DFT (r2SCAN) run on amorphous InGaZnO4 generated with a cooling rate of 270 K/ps, In atom (neighbours O at 2.06, 2.19, 2.27, 2.38 and 2.54 Å; H at 1.75 Å; nearest metal Zn at 3.09 Å; 1.75 Å from the defect) at interstitial H (charge -1; as H on metal; nearest metals In at 1.8 Å, Zn at 2.0 Å, Zn at 2.5 Å, Ga at 3.2 Å and Zn at 3.2 Å) (remark: not checked against measurements; a learned potential made the glass; usually not the lowest form at this charge; includes a lasting rearrangement of the glass; without the cell's charged background, about 0.2 eV higher per unit of positive charge; with the core hole its sign may differ) finished: initial-state indium 1s core-electron binding energy minus its mean value in the film without defects = 0.12 eV, change in the atom's initial-state In 1s binding energy on introducing the defect = -0.17 eV
optB88-vdW//rev-vdW-DF2 run on Al(CH3)ClI* → AlClI* + CH3* on Al-terminated θ-CuAl2(001) (remark: the same calculation in rev-vdW-DF2 missed its lab check) finished: transition-state energy relative to the adsorbed reactant = 0.81 eV, apparent activation barrier, referenced to the gas-phase reactant = -1.09 eV
rev-vdW-DF2 run on substitutional Ga at a top-layer Si site of the Si-terminated NbSi2(10-12) surface (remark: this method missed its lab check on pure metals) finished: substitution energy E_sub with GaH3 gas minus 3/2 H2 as the Ga reservoir and solid Si as the Si reservoir = -1.17 eV, segregation energy ΔE_seg referenced to a like site 4.1 Å beneath the surface (negative values favour this site) = -0.21 eV
ωB97M-V//ωB97X-D3(BJ) run on gaseous Zn(OSiMe3)2, name: bis(trimethylsiloxo)zinc (remark: not checked against measurements) finished: VIE = 9.79 eV, adiabatic ionization energy = 8.97 eV, electron affinity E(optimized neutral) − E(optimized anion) = 0.74 eV, VDE of the anion = 2.29 eV
unimolecular rate theory on r2SCAN-D4//PBE0-D3(BJ) run on gaseous MoOBr3, 10 Pa in 100 Pa of N2 (remark: the same calculation in ωB97M-V missed its lab check on main-group rates) finished: upper-limit log10 k_tot (k_tot in s⁻¹), single-step unimolecular dissociation, all channels, 100 °C = -24.5, upper-limit log10 k_tot (k_tot in s⁻¹), single-step unimolecular dissociation, all channels, 200 °C = -16.2, upper-limit log10 k_tot (k_tot in s⁻¹), single-step unimolecular dissociation, all channels, 300 °C = -11.0, upper-limit log10 k_tot (k_tot in s⁻¹), single-step unimolecular dissociation, all channels, 400 °C = -7.4, lower-limit temperature for total one-step unimolecular decomposition at 0.01 s⁻¹ = 665 °C
rev-vdW-DF2 run on N on Se's site in free-standing monolayer SnSe (puckered) (remark: a carrier spreads over the cell; one charge is never the lowest in HSE06 (negative U); such values missed their lab check) finished: ε(+/0) − E_v = -0.08 eV, donor ionization energy (+/0) = 1.10 eV, CTL (+1/0) w.r.t. vacuum = -4.62 eV, acceptor ionization energy (0/-) = 0.19 eV, E_c − ε(0/-) = 0.82 eV, CTL (0/-1) w.r.t. vacuum = -4.34 eV
DFT (r2SCAN) run on a-Ga2O3, Ga atom (bonded to 4 O and 1 H; to 5 O without the defect; 2.01 Å from the defect) at an O vacancy holding one H (charge +1; as H on metal; the missing O was bonded to 3 Ga; nearest metals Ga at 1.7 Å, Ga at 2.0 Å, Ga at 2.0 Å, Ga at 2.9 Å and Ga at 3.1 Å) (remark: not checked against measurements; a learned potential made the glass; without the cell's charged background, about 0.2 eV higher per unit of positive charge; with the core hole its sign may differ) finished: initial-state gallium 1s core-electron binding energy minus its mean value in the film without defects = 0.78 eV, change in the atom's initial-state Ga 1s binding energy on introducing the defect = 0.70 eV
r2SCAN+rVV10 run on bare Ru(0001), RuO4 adsorbed on a full inhibitor layer of 1,3-dimethylimidazol-2-ylidene (bound by IMe → C5H7N2* + ½ H2; 3.8 per nm²), 1.57 nm² cell (remark: not checked against measurements; the adsorbed precursor is ionized, so this holds only at about one per cell) finished: energy of molecular adsorption, with negative values meaning bound = -2.19 eV
DFT-PBEsol run on fluorite-type nickel disilicide, nitrogen incorporated on the silicon sublattice (remark: not checked against measurements) finished: ΔE_f at a hydrostatic volume change ΔV/V_0 = -1.5% = -123 meV, ΔE_f at a hydrostatic volume change ΔV/V_0 = +1.5% = 118 meV, formation energy shift under -2% in-plane biaxial strain on (001) = -103 meV, formation energy shift under +2% in-plane biaxial strain on (001) = 69 meV, change in defect formation energy at -1% strain under uniaxial stress along [100] = -14 meV, change in defect formation energy at +1% strain under uniaxial stress along [100] = 13 meV
transition-state theory on optB88-vdW//r2SCAN+rVV10 (no better than guessing on published processes) run on clean Mo(110) vs. amorphous HfO2 with 6.7 OH/nm², initial uptake of MoO2Cl2 after the inhibitor butanal (100 Pa; a full layer wherever it stays), precursor at 10 Pa (remark: r2SCAN+rVV10 missed its lab check on sticking probabilities; first steps on ideal surfaces, not a film's selectivity; one patch of a glass that a learned potential made; this approach missed its lab check on selectivity; uptake on HfO2 is rough; uptake on Mo(110) is rough) finished: decadic logarithm of the uptake rate ratio r(Mo(110))/r(HfO2) at 250 °C = -11.6, decadic logarithm of the uptake rate ratio r(Mo(110))/r(HfO2) at 400 °C = -10.2
transition-state theory on r2SCAN+rVV10 (no better than guessing on published processes) run on clean Cu(111) vs. amorphous Al2O3 with 7.2 OH/nm², initial uptake of HfCl4 after the inhibitor pyridine (100 Pa; a full layer wherever it stays), precursor at 10 Pa (remark: this method missed its lab check on sticking probabilities; first steps on ideal surfaces, not a film's selectivity; one patch of a glass that a learned potential made; the limits are for a further step that takes 1 s or no time; the slab has a lower form; this approach missed its lab check on selectivity; uptake on Al2O3 may be too high; uptake on Cu(111) is rough) finished: lower bound on the base-10 logarithm of the uptake rate on Cu(111) relative to Al2O3 at 150 °C = -20.7, lower bound on the base-10 logarithm of the uptake rate on Cu(111) relative to Al2O3 at 250 °C = -19.8, lower bound on the base-10 logarithm of the uptake rate on Cu(111) relative to Al2O3 at 350 °C = -7.2, upper limit of log10 of the uptake rate on Cu(111) over that on Al2O3 at 150 °C = -10.7, upper limit of log10 of the uptake rate on Cu(111) over that on Al2O3 at 250 °C = -9.4, upper limit of log10 of the uptake rate on Cu(111) over that on Al2O3 at 350 °C = 0.0
transition-state theory on r2SCAN+rVV10 run on clean (100)-oriented TiN surface, reaction Ru(EtCp)2 → C14H17Ru* + H* (by C-H scission, on the surface's metal atoms; Ru(EtCp)2 = bis(ethylcyclopentadienyl)ruthenium) at a full inhibitor layer of benzotriazole (bound by benzotriazole → C6H4N3* + ½ H2; 5.0 per nm²), 1.78 nm² cell, gas at 10 Pa (remark: not checked against measurements; from a constrained structure, not a true saddle; the final products' energy is unknown; with estimated vibrations) finished: log₁₀ of the net reaction rate per surface site (s⁻¹) at 150 °C, side reactions ignored = -52.0, log₁₀ of the net reaction rate per surface site (s⁻¹) at 250 °C, side reactions ignored = -42.2, log₁₀ of the net reaction rate per surface site (s⁻¹) at 350 °C, side reactions ignored = -35.6
HSE06-D3(BJ)//r2SCAN+rVV10 with a ωB97M-V cluster correction run on amorphous SiO2 with 2.1 OSiMe3 and 2.1 OH per nm², etch step (*O)3Si(OH) + HF(g) → (*O)3SiF + H2O(g) (HF replacing OH), at the Si that starts bonded to O at 1.60, O at 1.61, O at 1.62 and O at 1.65 Å, whose 1.62 Å bond breaks, 1.45 nm² cell (remark: not checked against measurements; one patch of a glass that a learned potential made; one site of one small amorphous model) finished: reactant adsorption energy (negative if bound) = -0.46 eV, energy of the separated products relative to the separated reactants = -0.09 eV, E(adsorbed products) − E(separated reactants) = -0.63 eV, desorption energy E_des of the volatile product = 0.54 eV
DFT (r2SCAN) run on amorphous multicomponent oxide with In, Ga and Zn cations in a mole ratio of 1:1:4, O atom (bonded to 1 In and 2 Ga; 2.98 Å from the defect) at an O vacancy (charge 0; the missing O was bonded to 1 Ga and 2 Zn; nearest metals Zn at 1.5 Å, Ga at 1.6 Å, Zn at 1.8 Å, Zn at 3.4 Å and In at 3.6 Å) (remark: such values missed their lab check; a learned potential made the glass) finished: C_Q (e²qQ/h) of ¹⁷O = 5.17 MHz, EFG asymmetry parameter η = 0.69
RPA@PBEsol//r2SCAN+rVV10 run on MeOH adsorbed on bare monoclinic ZrO2(-111), coverage 0.75 per nm², intact (remark: not checked against measurements) finished: adsorbate binding energy E_b (more negative = stronger binding) = -1.24 eV
DFT (r2SCAN) run on Cu (copper) (Fm-3m, #225), cleavage fracture on a (111) plane decorated with As_Cu substitutional defects, 4.52 As per nm² or 1 per 4 primitive cells of the plane, neutral cell, cut between atomic planes 2.06 Å apart, with As on the relaxed surface after cleaving finished: WF (of the face with As) = 4.6 eV
DFT-PBEsol run on Si(001)(2×1)-H, band of the scissor of GeH2 bonded to two Si (one mode per cell) at the reacting site before the step H* + H* → H2(g) (with one atom from each of two neighbouring top atoms that aren't dimerised (SiH-H and GeH-H); each site atom also has an outer H), 2.4 nm² cell finished: harmonic frequency ω = 796 cm-1
HSE06 on r2SCAN+rVV10 geometries run on planar-constrained hexagonal h-GaN with 12.5% of the cations replaced by Mg and 12.5% by Ti, stress-free, one quasi-random Ga36Mg6Ti6N48 cell (remark: this method missed its lab check) finished: theoretical electronic band gap (counting any defect levels) = 2.6 eV
rev-vdW-DF2 run on the reaction Al(CH3CH(CH3)O)Cl2* → Al(CH3CH(CH3)O)Cl* + Cl* on Al-terminated γ-TiAl(110) (remark: this method missed its lab check) finished: transition-state energy relative to the adsorbed reactant = 0.28 eV, apparent activation barrier, referenced to the gas-phase reactant = -2.32 eV
RPBE run on Zn at the Σ11 [1-10] symmetric tilt grain boundary with (113) boundary plane in fcc Rh, 1.19 solute atoms per nm² (remark: the same calculation in r2SCAN missed its lab check) finished: segregation energy at the most stable site, relative to the most stable site in bulk Rh (negative = bound) = -0.13 eV
rev-vdW-DF2//r2SCAN+rVV10 run on a-Si3N4 surface bearing 4.3 NH2 groups and 4.3 NH groups per nm², reaction [C4H11N]* + MoCl5 → [C4H11N]·MoCl5 at a full inhibitor layer of butylamine (bound by BuNH2 → C4H11N*; 1.7 per nm²), less one molecule per cell,, 1.16 nm² cell (remark: not checked against measurements; its edge-sharing tetrahedra may be unusually reactive; one patch of a glass that a learned potential made; the slab has a lower form) finished: saddle-point energy relative to the isolated reactants = 0.33 eV, surface reaction barrier starting from the adsorbed state = 2.08 eV, reaction energy to the adsorbed products, relative to the separated reactants = -0.24 eV, energy of the separated products relative to the separated reactants = 0.81 eV
r2SCAN + T-matrix and Boltzmann transport run on diamond-cubic germanium, palladium on a lattice site, neutral, 1e20 defects/cm³, 300 K, relaxation-time approximation (remark: this method missed its lab check; the change in the bonds probably reaches beyond the atoms calculated; rough, as its electronic state depends on the k-points; rough, as an atom is too loosely held to be harmonic; rough, as its distortion may be an artifact of one k-point) finished: upper cutoff frequency for 50% of the cumulative phonon thermal conductivity = 2.7 THz, phonon MFP at 50% thermal conductivity accumulation = 54 nm
DFT-PBEsol run on rutile TiO2, (111) film at -1% biaxial strain, space group C2/m (remark: not checked against measurements; its symmetry isn't settled) finished: E(strained) − E(stress-free) = 7.9 meV per formula unit, in-plane stress (σ_xx + σ_yy)/2 (tensile positive) = -4.2 GPa
ωB97X-D3(BJ) run on gaseous Co(EtCp)2⁺, singlet, cation of: bis(ethylcyclopentadienyl)cobalt finished: shortest Co–C bond length (central atom to ligand) = 2.024 Å, maximum Co–C distance (central atom to ligand) = 2.054 Å, EtCp-Co-EtCp angle = 179 degrees
r2SCAN+rVV10 run on tBuNH2 adsorbed on bare CoSi2(111), ending in a Si-Co-Si trilayer, coverage 0.91 per nm², intact finished: distortion energy of the surface on adsorption = 0.07 eV, adsorbate deformation energy = 0.09 eV, E_int between the deformed adsorbate and surface = -1.64 eV, change in nonlocal dispersion energy on adsorption = -0.40 eV
r2SCAN+rVV10 run on AlMe3 adsorbed on the bare (100) surface of NiO, coverage 0.73 per nm², intact (remark: no Hubbard U) finished: sum of the net atomic Bader charges over the adsorbate = 0.21 e, vacuum level shift ΔE_vac due to adsorption = 0.06 eV, adsorbate magnetic moment, Hirshfeld spin analysis, magnitude = 0.07 Bohr magnetons
harmonic transition-state theory on RPBE//rev-vdW-DF2 run on the reaction NH* + O* → OH* + N* on Si-terminated Mo5Si3(110) finished: 200 °C forward rate constant per site at unit coverages, log10(k/s⁻¹) = -5.4, 300 °C forward rate constant per site at unit coverages, log10(k/s⁻¹) = -2.2, 400 °C forward rate constant per site at unit coverages, log10(k/s⁻¹) = 0.2, log10 k_b (s⁻¹ per site, unit coverages) at 300 °C = 4.6
RPBE//r2SCAN+rVV10 run on adsorbate-free wurtzite ZnO(10-10), reaction Zn* + WCl6(g) → [1 W in Zn's place, with 4 Cl adsorbed]* + ZnCl2(g) at a top Zn atom (originally bonded to 3 O), 1.34 nm² cell (remark: not checked against measurements; a state may be metastable) finished: energy of reaction for the conversion = -5.02 eV
harmonic transition-state theory on r2SCAN+rVV10//rev-vdW-DF2 run on the reaction Al(CH3CH(CH2)CH3)3Cl* → Al(CH3CH(CH2)CH3)2Cl* + CH3CH(CH2)CH3* on Al-terminated RuAl(100) (remark: the same calculation in rev-vdW-DF2 missed its lab check on barriers; only an estimate, as no saddle converged) finished: log10(k_1/s⁻¹), forward step, T = 200 °C = 3.7, log10(k_1/s⁻¹), forward step, T = 300 °C = 5.5, log10(k_1/s⁻¹), forward step, T = 400 °C = 6.7, log10 k_b (s⁻¹ per site, unit coverages) at 300 °C = 1.2
rev-vdW-DF2 run on Ni(111) surface covered with Me-amd ligands, 0.85 nm² cell, Me-amd: N,N'-dimethylacetamidinate (remark: not checked against measurements) finished: average formation energy per adsorbate at a coverage of 1.2 nm⁻², relative to gas-phase CH4, NH3 and H2 = 3.18 eV, average formation energy per adsorbate at a coverage of 2.4 nm⁻², relative to gas-phase CH4, NH3 and H2 = 3.27 eV, average formation energy per adsorbate at a coverage of 3.5 nm⁻², relative to gas-phase CH4, NH3 and H2 = 3.57 eV
hybrid DFT (HSE06) run on HfSiO4 (hafnium silicate) (I4_1/amd, #141), boron incorporated on the silicon sublattice, charge 0, spin 1/2, about Cs symmetry, nucleus: Hf with 8 O at 2.11 to 2.33 Å, 3.94 Å from the atom with the most spin finished: Voronoi spin population of the atom = 0.000 electrons
r2SCAN+rVV10//rev-vdW-DF2 run on sublimation 1/2 Ga2(tBu)2(NEtMe)2Cl2(s) → GaC7ClH17N(g), molecular crystal, space group P-421c, 4 formula units per primitive cell, hypothetical packing copied from the Al analogue (remark: the same calculation in rev-vdW-DF2 missed its lab check on differences between like compounds) finished: ΔE_sub (static, no vibrations) = 171.2 kJ/mol, sublimation enthalpy at 298 K from the static energy with a −2RT correction = 166.3 kJ/mol